Task: estimate the optB88-vdW//rev-vdW-DF2 result for the reaction Al(Me-amd)(C2H5)* → Al(Me-amd)* + C2H5* on Al/Ir-terminated IrAl(110) (Me-amd: N,N'-dimethylacetamidinate) (remark: this method puts whole depositions too far uphill).
Answer: reaction energy (each species adsorbed separately) -0.20 eV

Q: What does r2SCAN+rVV10//rev-vdW-DF2 give for HF* on Si/Ti-terminated Ti5Si3(0001) (remark: the same calculation in rev-vdW-DF2 missed its lab check; run without spin, with rev-vdW-DF2's change with spin added; the program warned about an electronic state)?
A: The adsorption energy (negative if bound) is -0.64 eV.

Task: estimate the r2SCAN-D4/SMD//B3LYP-D4 result for the aqueous cleavage of the Si-O bond of Si(OH)3-OH by HF with H3PO4 (1 M pre-complexed etchant, +3 explicit H2O, associative route) (remark: this method missed its lab check; in ωB97M-V/SMD it lies below a neighboring minimum, so is no barrier from that side).
Answer: Gibbs energy of the second transition state relative to the separated reactants (H transfer, 25 °C) 14.3 kJ/mol

Task: estimate the HSE06 on r2SCAN geometries result for a hydroxyl's H at interstitial H (charge -1; with two electrons trapped on metals) in non-crystalline In-Zn oxide of metal composition In:Zn = 5:1 (remark: such values missed their lab check, which had only other elements; a learned potential made the glass; most sites may ionize in a larger cell; most sites include a lasting rearrangement of the glass; most sites are probably less stable than at charge +1).
Answer: size of the quadrupole coupling C_Q of ²H (mean over 8 sites) 0.197 MHz, size of the quadrupole coupling C_Q of ²H (lowest of 8 sites) 0.110 MHz, size of the quadrupole coupling C_Q of ²H (highest of 8 sites) 0.282 MHz and scatter (1σ) of the size of the quadrupole coupling C_Q of ²H (over 8 sites) 0.058 MHz

Q: What does r2SCAN + Boltzmann transport with a constant relaxation time give for W2As3 (C2/m) (r2SCAN-optimized geometry with lattice parameters b < c < a) (remark: this method missed its lab check on Hall coefficients for a constant mean free path; a component's sign depends on the scattering that is assumed)?
A: The ordinary weak-field Hall coefficient at 295 K (negative if electron-like) (averaged over directions) is -0.348 ×10⁻¹⁰ m³/C.

Task: estimate the PBEsol result for the band of the antisymmetric Si-H stretch of SiH3 bonded to O (one mode per cell) at the reacting site before the step O-H* + O-SiH3* → (O)2SiH2* + H2 (earlier: SiH3(NiPr2) binds at O-H and loses NiPr2 as HNiPr2) on a-SiO2 surface at a coverage of 4.1 OH/nm² (lateral cell size 1.5 nm²) (remark: not checked against measurements; one small patch, and a learned potential made the glass; rough, from few k-points).
Answer: infrared intensity (per cell, summed over both in-plane directions) 16 km/mol

Task: estimate the PBE0-D3(BJ)//ωB97X-D3(BJ) result for the gas-phase dissociative electron attachment e⁻ + AlMe2(NCO) → AlMe(NCO) + CH3⁻ (remark: not checked against measurements).
Answer: thermochemical threshold energy at 0 K 3.50 eV

Task: estimate the optB88-vdW//rev-vdW-DF2 result for the surface reaction cyclo[CCCHCHCH]* → CCHCHCHC* on an Al3Ti(110) surface terminated by Al (remark: not checked against measurements).
Answer: reaction energy (each species adsorbed separately) 0.35 eV

Q: What does ωB97M-V//ωB97X-D3(BJ) give for gaseous SnMeI (name: iodo(methyl)tin) (remark: not checked against measurements; probably a little low, as the bonds to iodine come out too short)?
A: The vertical electron affinity is 1.19 eV and the anion vertical detachment energy is 1.42 eV.

Q: What does PBEsol on HSE06 geometries give for Ge on Si's site next to interstitial N in diamond cubic Si (Fd-3m) (charge 0, spin 1/2, about Cs symmetry, nucleus: Si with 4 Si at 2.36 to 2.45 Å, 5.67 Å from the atom with the most spin)?
A: The net spin on the atom (in its Voronoi cell) is 0.051 electrons.

Q: What does transition-state theory on RPBE//r2SCAN+rVV10 give for the reaction Br* + H* → HBr(g) (recombinative desorption) at the two atoms of one dimer (Ge-Br and Ge-H) on otherwise H-terminated Si(001)-(2×1) (2.36 nm² slab cell) (remark: r2SCAN+rVV10 missed its lab check on barriers; the products lie above the transition state; the saddle may be that of another motion)?
A: The log10 of the rate constant of crossing the barrier in s⁻¹ (400 °C) is 1.4, the log10 of the rate constant of crossing the barrier in s⁻¹ (600 °C) is 4.4, the log10 of the rate constant of crossing the barrier in s⁻¹ (800 °C) is 6.3 and the log10 of the rate constant of crossing the barrier in s⁻¹ (1000 °C) is 7.5.

Q: What does harmonic transition-state theory on rev-vdW-DF2 give for Ni/Si-terminated NiSi(111): SiCl3OC(CH3)(CHC(CH3)(O))* -> acac* + SiCl3* (acac: acetylacetonate) (remark: this method missed its lab check on barriers; a lower, chelated state may have been missed; only an estimate, as no saddle converged)?
A: The log10 of the forward rate constant in s⁻¹ (200 °C) is 1.2, the log10 of the forward rate constant in s⁻¹ (300 °C) is 3.2 and the log10 of the forward rate constant in s⁻¹ (400 °C) is 4.6.

Task: estimate the r2SCAN result for the nearest metal to an H on metal at interstitial H (charge -1) in amorphous InGaZnO4 of low density (4.75 g/cm³) (remark: such values missed their lab check; a learned potential made the glass; most sites include a lasting rearrangement of the glass; most sites probably have a lower form).
Answer: size of the quadrupole coupling C_Q of ⁶⁷Zn (mean over 7 sites where that is Zn) 21.6 MHz, size of the quadrupole coupling C_Q of ⁶⁷Zn (lowest of 7 sites where that is Zn) 13.0 MHz, size of the quadrupole coupling C_Q of ⁶⁷Zn (highest of 7 sites where that is Zn) 53.4 MHz and scatter (1σ) of the size of the quadrupole coupling C_Q of ⁶⁷Zn (over 7 sites where that is Zn) 14.3 MHz

Task: estimate the DD-PBE0 on HSE06 geometries result for interstitial Ta in β-Si3N4 (P63/m) (charge 0, spin 1/2, about S6 symmetry, nucleus: Si with 4 N at 1.73 to 1.74 Å, 5.76 Å from the atom with the most spin, mean of 6 alike) (remark: the isotropic part lacks core polarization).
Answer: isotropic ²⁹Si hyperfine coupling a 0.57 MHz and axial ²⁹Si hyperfine coupling b (A∥ = a + 2b) -0.09 MHz

Task: estimate the ωB97M-V//ωB97X-D3(BJ) result for the gas-phase dissociative electron attachment e⁻ + AlCl2(NEtMe) → AlCl2⁻ + NEtMe (remark: not checked against measurements).
Answer: thermochemical threshold energy at 0 K 1.59 eV

Q: What does PBEsol give for a nearest-neighbor Va_O–N_O pair in rutile GeO2 (most stable configuration on the diffusion path) (remark: a rival form or path lies close; not checked against measurements)?
A: The lowest principal value of the elastic dipole (positive if it expands the crystal) (charge +1, Fermi level at the valence band top) is 0.2 eV, the middle principal value of the elastic dipole (positive if it expands the crystal) (charge +1, Fermi level at the valence band top) is 6.5 eV and the highest principal value of the elastic dipole (positive if it expands the crystal) (charge +1, Fermi level at the valence band top) is 9.4 eV.

Task: estimate the PBE0-D3(BJ)//ωB97X-D3(BJ) result for the loss of I⁻ from CHFI on gas-phase electron attachment to leave neutral CHF (remark: not checked against measurements).
Answer: thermochemical threshold energy at 0 K -0.51 eV

Q: What does HSE06 on r2SCAN geometries give for an In atom (neighbours O at 2.08, 2.16, 2.17, 2.21 and 2.26 Å; H at 1.98 Å; nearest metal In at 3.30 Å; 1.98 Å from the defect) at an O vacancy holding one H (charge +1; as H on metal; the missing O was bonded to 3 In; nearest metals In at 2.0 Å, In at 2.2 Å, In at 2.5 Å, In at 3.2 Å and In at 3.7 Å) in In2O3 in the amorphous state (remark: such values missed their lab check, which had only other elements; a learned potential made the glass)?
A: The quadrupole coupling C_Q of ¹¹⁵In is 170 MHz and the field-gradient asymmetry η is 0.60.

Q: What does RPBE on r2SCAN geometries give for a W_i center in TiTaN2 (I41/amd) (ordered alloy) (remark: not checked against measurements)?
A: The solution energy (against bulk W) is 8.98 eV.

Task: estimate the harmonic transition-state theory on RPBE//rev-vdW-DF2 result for the reaction COH* → OH* + C* on Ir(111).
Answer: log10 of the forward rate constant in s⁻¹ (200 °C) -6.3, log10 of the forward rate constant in s⁻¹ (300 °C) -3.0, log10 of the forward rate constant in s⁻¹ (400 °C) -0.7 and log10 of the backward rate constant in s⁻¹ (300 °C, per site at unit coverages) 6.2

Task: estimate the B2GP-PLYP-D3(BJ)//ωB97X-D3(BJ) result for the gas-phase dissociative electron attachment e⁻ + SiH2(nPr) → SiH2 + nPr⁻ (remark: not checked against measurements).
Answer: thermochemical threshold energy at 0 K 2.77 eV

Task: estimate the LC-ωPBE-D3(BJ)/SMD//B3LYP-D4 result for the aqueous cleavage of the Zn-O bond of Zn(OH)(H2O)2-OZn(OH)(H2O)2 (a cluster model of an oxide of In, Ga, Zn or Sn, such as IGZO or ITO) by oxalic acid (3 added explicit waters, c(etchant) = 1 mol/L, via initial addition of the new group to the metal) (remark: this method missed its lab check; the change with temperature is unreliable; the metal has fewer neighbors than in many solids, so may react far more easily than its film; the metal may hold too few waters; ωB97M-V's barriers on metals are below measured ones; forms with a further bridge, which can be much lower, were left out).
Answer: log10 of the Eyring rate per bond in s⁻¹ (80 °C, 1 mol/L of etchant) 9.5

Task: estimate the r2SCAN result for Au migration by the vacancy mechanism in TiSi2 (Fddd) (on Si's site, paired with a vacancy of Si, axes a < b < c) (remark: not checked against measurements).
Answer: solute-vacancy binding energy (positive if they attract) 0.92 eV

Task: estimate the rev-vdW-DF2 result for solid La(diglyme)(hfac)3 (molecular crystal, space group P21/c, 4 formula units per primitive cell, hypothetical packing copied from the Pr analogue, an ordered model of a disordered crystal).
Answer: density 1.959 g/cm³ and lattice constant along the unique axis 15.484 Å